DFT results

Compound; System; Functional; Remark; Oxygen-17 quadrupolar coupling C_Q [MHz]; Asymmetry parameter of the nuclear quadrupole interaction
InGaZnO4 quenched into the amorphous state at 270 K ps⁻¹; "O atom (of a hydroxyl; neighbours Zn at 1.97 Å (which has 5 O), In at 2.13 Å (6 O); H at 0.984 Å; 0.98 Å from the defect) at interstitial H (charge +1; as a hydroxyl; nearest metals Zn at 2.3 Å, In at 2.6 Å, Ga at 2.6 Å, Zn at 2.7 Å and In at 3.0 Å)"; HSE06 on r2SCAN geometries; "such values missed their lab check; a learned potential made the glass"; -4.62; 0.84